First-principles data

With HSE06 on r2SCAN geometries, we obtain for a Ga atom (neighbours O at 1.88, 1.90 and 1.92 Å; nearest metal Ga at 2.81 Å; 1.78 Å from the defect) with the most spin in its sphere at an O vacancy with two H 3.0 Å away (charge +1; as H2; the missing O was bonded to 1 Ga and 2 Zn; the metals nearest to the vacant site are Ga at 1.8 Å, Zn at 2.6 Å, Zn at 2.8 Å, In at 3.1 Å and Ga at 3.7 Å) in amorphous InGaZnO4 of low density (4.75 g/cm³) (remark: a learned potential made the glass; the structure isn't a minimum in HSE06; this form is never the stable one in HSE06) an integrated s spin density within the atom's PAW sphere of 0.157 electrons, a p-orbital spin population in the atom's PAW sphere of 0.117 electrons and a spin-up minus spin-down d occupation in the atom's PAW sphere of 0.008 electrons.